formula, symmetry, system, method, remark, result, experiment
Ga2ZnAu2La, P-3m1, -, DFT (r2SCAN), -, lattice parameter a 4.396 Å; unit-cell parameter c 7.173 Å; density 10.20 g cm⁻³; nearest-neighbor distance averaged over all atoms 2.717 Å; shortest interatomic contact 2.566 Å, -
Al2InAs3, Cc, "substitutional germanium on the indium site, site fraction 1/8", DFT (r2SCAN), -, "lattice parameter a 7.098 Å; cell length b 12.37 Å; unit-cell parameter c 7.089 Å; doped-site bond distance d_avg, averaged over the 4 nearest neighbours 2.555 Å; atomic volume change ΔΩ/Ω_0 -0.329 %", -
ZnMoO4, P2/c, "Mn substituting for Mo, 1 in 4", hybrid DFT (HSE06), -, "lattice parameter a 4.667 Å; cell length b 5.716 Å; unit-cell parameter c 4.893 Å; doped-site bond distance d_avg, averaged over the 4 nearest neighbours 1.867 Å; atomic volume change ΔΩ/Ω_0 -1.041 %", -
TaTiO4, Cmm2, "substitutional zirconium on the titanium site (site 2 of 3), site fraction 1/6", DFT (r2SCAN), -, "lattice parameter a 6.696 Å; cell length b 6.745 Å; unit-cell parameter c 9.169 Å; doped-site bond distance d_avg, averaged over the 6 nearest neighbours 2.093 Å; atomic volume change ΔΩ/Ω_0 1.992 %", -
In2Eu, Imma, -, DFT (PBEsol), -, lattice parameter a 4.952 Å; cell length b 7.580 Å; unit-cell parameter c 8.550 Å; density 7.898 g cm⁻³; nearest-neighbor distance averaged over all atoms 3.041 Å; average nearest-neighbor distance around In (CN = 10) 3.248 Å, -
PuPt2Si2, Cmme, "Ga substituting for Si (4-fold site), 1 in 12", DFT (PBEsol), not the ground state, "lattice parameter a 5.872 Å; cell length b 5.928 Å; unit-cell parameter c 9.862 Å; doped-site bond distance d_avg, averaged over the 4 nearest neighbours 2.489 Å; atomic volume change ΔΩ/Ω_0 0.554 %", -
GaS, Pnnm, "substitutional iodine on the sulfur site, site fraction 1/16", DFT (r2SCAN), -, "lattice parameter a 5.792 Å; cell length b 9.058 Å; unit-cell parameter c 3.664 Å; doped-site bond distance d_avg, averaged over the 3 nearest neighbours 2.763 Å; atomic volume change ΔΩ/Ω_0 5.253 %", -
MgRhCuSn, F-43m, "In substituting for Sn, 12.5% In", DFT (r2SCAN), -, "lattice parameter a 6.308 Å; doped-site bond distance d_avg, averaged over the 8 nearest neighbours 2.753 Å; atomic volume change ΔΩ/Ω_0 0.007 %", -
Ta5Ru6Cu, Immm, -, DFT (r2SCAN), -, lattice parameter a 4.411 Å; cell length b 6.258 Å; unit-cell parameter c 13.21 Å; density 14.34 g cm⁻³; nearest-neighbor distance averaged over all atoms 2.671 Å; shortest interatomic contact 2.626 Å, -
alpha-As2Te3, C2/m, "Bi substituting for Te (site 1 of 3), 5.56% Bi", rVV10, -, "lattice parameter a 14.13 Å; cell length b 4.171 Å; unit-cell parameter c 10.33 Å; doped-site bond distance d_avg, averaged over the 3 nearest neighbours 2.930 Å; atomic volume change ΔΩ/Ω_0 -0.919 %", -
GaRhCaSr, R3m, -, DFT (r2SCAN), -, lattice parameter a 4.255 Å; unit-cell parameter c 23.53 Å; density 4.056 g cm⁻³; nearest-neighbor distance averaged over all atoms 2.819 Å; shortest interatomic contact 2.457 Å, -
NbTiPb2O6, Fm-3m, "substitutional aluminum on the lead site, site fraction 1/8", DFT (r2SCAN), -, "lattice parameter a 7.985 Å; doped-site bond distance d_avg, averaged over the 12 nearest neighbours 2.864 Å; atomic volume change ΔΩ/Ω_0 -0.447 %", -
ordered Ge0.125Si0.875, Pmma, "substitutional gallium on the silicon site (site 4 of 5), site fraction 1/28", DFT (r2SCAN), -, "lattice parameter a 3.873 Å; cell length b 7.696 Å; unit-cell parameter c 11.01 Å; doped-site bond distance d_avg, averaged over the 4 nearest neighbours 2.403 Å; atomic volume change ΔΩ/Ω_0 0.469 %", -
AuCa5Si2, Fmmm, -, DFT (r2SCAN), -, lattice parameter a 10.76 Å; cell length b 10.78 Å; unit-cell parameter c 15.04 Å, -
ordered Cd0.6Zn0.4S0.6Te0.4, Cm, -, DFT (r2SCAN), -, lattice parameter a 13.98 Å; cell length b 4.207 Å; unit-cell parameter c 10.30 Å, -
TiZr2GeO8, P1, -, hybrid DFT (HSE06), -, lattice parameter a 5.429 Å; cell length b 5.442 Å; unit-cell parameter c 5.722 Å, -
TiPd9Al2, P4/mmm, "Ag substituting for Pd (site 3 of 4), 1 in 36", DFT (r2SCAN), -, "lattice parameter a 3.902 Å; unit-cell parameter c 11.54 Å; doped-site bond distance d_avg, averaged over the 12 nearest neighbours 2.774 Å; atomic volume change ΔΩ/Ω_0 0.328 %", -
Cr3V, P4/mmm, "substitutional manganese on the vanadium site, site fraction 1/8", DFT (r2SCAN), -, "lattice parameter a 4.038 Å; unit-cell parameter c 2.855 Å; doped-site bond distance d_avg, averaged over the 8 nearest neighbours 2.448 Å; atomic volume change ΔΩ/Ω_0 -0.581 %", -
Bi4Sc2Ba3, C2/m, -, DFT (PBEsol), -, lattice parameter a 15.22 Å; cell length b 4.929 Å; unit-cell parameter c 10.48 Å; density 6.602 g cm⁻³; nearest-neighbor distance averaged over all atoms 3.053 Å; lattice angle β of the conventional cell 121.1 deg, -
Zr2WMo3, R-3m, "Nb substituting for W, 1 in 4", DFT (r2SCAN), -, "lattice parameter a 5.366 Å; unit-cell parameter c 13.28 Å; doped-site bond distance d_avg, averaged over the 6 nearest neighbours 2.720 Å; atomic volume change ΔΩ/Ω_0 0.571 %", -
CoTe, P4/nmm, "substitutional gallium on the cobalt site, site fraction 1/16", r2SCAN+rVV10, -, "lattice parameter a 3.713 Å; unit-cell parameter c 6.126 Å; doped-site bond distance d_avg, averaged over the 8 nearest neighbours 2.599 Å; atomic volume change ΔΩ/Ω_0 1.445 %", -
AsP, P21/m, -, r2SCAN+D3(BJ), -, lattice parameter a 4.573 Å; cell length b 3.414 Å; unit-cell parameter c 5.933 Å, -
AlLiSe2, I-42d, -, DFT (r2SCAN), -, lattice parameter a 5.870 Å; unit-cell parameter c 10.74 Å, -
FeSi-type AlPd, -, -, DFT (r2SCAN), -, lattice parameter a 4.865 Å; density 7.697 g cm⁻³; nearest-neighbor distance averaged over all atoms 2.555 Å; shortest interatomic contact 2.555 Å, "a = 4.867 Å (FeSi type (B20), high-temperature phase); AlPd (rhombohedral, R-3): density = 7.75 g/cm³ (298 K, X-ray density, X-ray diffraction)"
CdSb6S8I4, P-1, -, DFT (PBEsol), doubtful: this method may have relaxed the cell to another structure than the given one, lattice parameter a 8.152 Å; cell length b 8.794 Å; unit-cell parameter c 8.833 Å, -
Hf3Zr5N8, P-1, "C substituting for N (site 2 of 4), 1 in 16", DFT (r2SCAN), -, "lattice parameter a 3.233 Å; cell length b 5.610 Å; unit-cell parameter c 10.70 Å; doped-site bond distance d_avg, averaged over the 6 nearest neighbours 2.271 Å; atomic volume change ΔΩ/Ω_0 0.487 %", -
ordered Cd0.6Hg0.2Zn0.2S, P1, "substitutional gallium on the cadmium site (site 1 of 3), site fraction 1/9", DFT (r2SCAN), -, "lattice parameter a 4.071 Å; cell length b 5.762 Å; unit-cell parameter c 10.88 Å; doped-site bond distance d_avg, averaged over the 4 nearest neighbours 2.329 Å; atomic volume change ΔΩ/Ω_0 -0.319 %", -
Ag2Ba2Se3, P-1, -, DFT (r2SCAN), -, lattice parameter a 4.415 Å; cell length b 8.476 Å; unit-cell parameter c 11.40 Å, -
trirutile VTa2O6, -, -, DFT (r2SCAN), not the ground state, lattice parameter a 4.774 Å; unit-cell parameter c 9.105 Å; density 8.145 g cm⁻³; nearest-neighbor distance averaged over all atoms 1.996 Å; shortest interatomic contact 1.976 Å, "a = 4.758, c = 9.159 Å (trirutile)"
ScHCl, R-3m, "substitutional bismuth on the scandium site, site fraction 1/8", r2SCAN+D3(BJ), -, "lattice parameter a 3.552 Å; unit-cell parameter c 26.39 Å; doped-site bond distance d_avg, averaged over the 4 nearest neighbours 2.642 Å; atomic volume change ΔΩ/Ω_0 5.588 %", -
SnCuPdSc, F-43m, "substitutional aluminum on the tin site, site fraction 1/8", DFT (r2SCAN), -, "lattice parameter a 6.443 Å; doped-site bond distance d_avg, averaged over the 8 nearest neighbours 2.631 Å; atomic volume change ΔΩ/Ω_0 -0.964 %", -
Ti2Sn3S4Se6, P1, "Al substituting for Sn (next to 2 S and 4 Se), 1 in 6", rVV10, -, "lattice parameter a 3.698 Å; cell length b 8.860 Å; unit-cell parameter c 11.40 Å; doped-site bond distance d_avg, averaged over the 6 nearest neighbours 2.574 Å; atomic volume change ΔΩ/Ω_0 -2.656 %", -